Computed values

Al2Ga4SeS5 (Cm) / rMS-RPBEl / hole effective mass (harmonic mean over directions): 0.622 m_e
trigonal Ti3Zr3Ge2Si (No. 157), Sb substitutional on Ge, sublattice concentration 1/12 / HSE06 / substitution energy: 0.0 eV
cubic UHf3N4 (No. 221) / PBEsol / volume per atom: 12 A^3/atom
TiMoAlC (P63mc), (11-20) surface, 7.5 Å film / HISS / theoretical electronic band gap: 0.0 eV
tetragonal Pd9Zr2Mg (No. 123), neutral Zr vacancy, supercell of 24 atoms / r2SCAN-L / DOS within ~0.4 eV of EF: 0.778 states/eV per atom
rhombohedral YLi2RbCl6 (No. 148) / rev-vdW-DF2 (remark: doubtful) / electron effective mass m*: 0.52 m_e
triclinic RuLaBa2O6 (No. 2) / PBEsol+DMFT (remark: not the ground state) / maximum PM-phase persistent d-shell moment: 2.394 Bohr magnetons / highest instantaneous on-site magnetic moment of the d electrons: 2.705 Bohr magnetons
orthorhombic Zn3Ca2 (No. 71) / BEEF-vdW / DOS within ~0.2 eV of EF: 0.598 states/eV per atom